* H4VZr (No. 166): DFT (PBE) volumetric mass density 5.166 g/cc, ⟨d_NN⟩ 1.889 Å, lattice parameter a 3.192 Å, c lattice constant 15.97 Å, V-site bond length averaged over the 8 nearest neighbours 1.897 Å
* zinc blende ZnS (F-43m), +2% biaxial strain in the (001) plane: DFT-LDA volumetric mass density 4.273 g/cc, ⟨d_NN⟩ 2.309 Å, shortest S–X distance (X in the first shell) 2.309 Å, longest S–X distance (X = first-shell neighbor) 2.309 Å, out-of-plane strain ε_⊥ for the (001) orientation -2.474 % [measured: unstrained ZnS (sphalerite, F-43m): density 4.09 g/cm³]
* ordered Mg0.5Zn0.5Cl2 (No. 10): PBE+D3(BJ) volumetric mass density 2.961 g/cc, ⟨d_NN⟩ 2.478 Å, lattice parameter a 6.197 Å, cell parameter along the b axis 3.584 Å, c lattice constant 6.199 Å, lattice angle β of the conventional cell 109.4 degrees
* O4SiV (No. 109): r2SCAN meta-GGA volumetric mass density 4.518 g/cc, ⟨d_NN⟩ 1.778 Å, lattice parameter a 6.053 Å, c lattice constant 5.738 Å, V-site bond length averaged over the 6 nearest neighbours 1.921 Å
* Cd2Mg6S7Se (Cm): DFT (PBEsol) volumetric mass density 2.974 g/cc, ⟨d_NN⟩ 2.463 Å, lattice parameter a 27.10 Å, cell parameter along the b axis 4.075 Å, c lattice constant 7.058 Å, lattice angle β of the conventional cell 105.1 degrees
* AgO3Ta (No. 167): DFT (PBEsol) volumetric mass density 9.347 g/cc, ⟨d_NN⟩ 2.066 Å, lattice parameter a 5.477 Å, c lattice constant 13.82 Å, Ag-site bond length averaged over the 6 nearest neighbours 2.590 Å [measured: AgO3Ta (perovskite type): density 9.244 g/cm³ (X-ray cell volume)]
* Li2PbSe4Zr (No. 25): DFT (PBEsol) volumetric mass density 5.694 g/cc, ⟨d_NN⟩ 2.704 Å, lattice parameter a 3.908 Å, cell parameter along the b axis 5.447 Å, c lattice constant 8.605 Å, Zr-site bond length averaged over the 6 nearest neighbours 2.698 Å
* double perovskite Ba2CaIrO6, +2.4% uniaxial strain along [001]: DFT (PBE) (remark: not the ground state) volumetric mass density 6.549 g/cc, ⟨d_NN⟩ 2.188 Å, shortest Ca–X distance (X in the first shell) 2.261 Å, longest Ca–X distance (X = first-shell neighbor) 2.353 Å, average transverse strain -0.497 %
* BInN2 (No. 164): rev-vdW-DF2 volumetric mass density 4.698 g/cc, ⟨d_NN⟩ 1.840 Å, lattice parameter a 2.632 Å, c lattice constant 18.10 Å, In-site bond length averaged over the 3 nearest neighbours 2.632 Å
* LaTiGa4 (P6/mmm): DFT (PBEsol) volumetric mass density 6.804 g/cc, ⟨d_NN⟩ 2.700 Å, c lattice constant 6.892 Å, La-site bond length averaged over the 12 nearest neighbours 3.214 Å
* Al5In3N2P2Sb4 (No. 8): DFT (PBEsol) volumetric mass density 4.842 g/cc, ⟨d_NN⟩ 2.275 Å, lattice parameter a 13.39 Å, cell parameter along the b axis 7.507 Å, c lattice constant 9.728 Å, lattice angle β of the conventional cell 132.2 degrees
* Ag2Te (No. 139): r2SCAN meta-GGA volumetric mass density 7.614 g/cc, ⟨d_NN⟩ 2.899 Å, lattice parameter a 4.825 Å, c lattice constant 6.433 Å, closest interatomic contact involving silver 2.899 Å [measured: Ag2Te (hessite, P21/c): density 8.4 g/cm³ (calculated from X-ray cell)]